Compound, Symmetry, System, Method, Remark, Result
trigonal BiSrAsO6, P312, -1.2% biaxial strain in the (0001) plane, PBEsol, -, average volume per atom 14.0 Å3/atom
tetragonal InAgMg2Se4, I-42m, -, PBEsol, doubtful, average high-frequency dielectric constant 6.709; long-wavelength index of refraction (isotropic average) 2.590
rhombohedral Ca4N2ClI, R-3m, -, PET-OMat-S (machine-learned potential), -, formation energy -1.45 eV atom⁻¹
tetragonal CoFeTa4, I422, +4.5% shear strain between [110] and [001], HSE06, -, DOS within ~0.2 eV of EF 0.649 states/eV per atom; strain energy Es 6.550 meV per atom; shear stress 3.034 GPa
ZnSiS3, R-3, -, optPBE-vdW, without LO-TO splitting, ω_max(Γ) 459 cm⁻¹
cubic PtTi3, Pm-3n, -, MS-B86bl, -, DOS within ~0.2 eV of EF 1.212 states/eV per atom
BaAg2, P6/mmm, -, HSE06, without LO-TO splitting, ω_max(Γ) 119 cm⁻¹
tetragonal RuScLa, P4/nmm, -, PET-MAD-S 1.6 (machine-learned potential), doubtful: it relaxed to a cell whose proportions differ from the given one's by over 8%, lowest ω_opt(Γ) (< 0 if imaginary) 24.16 cm⁻¹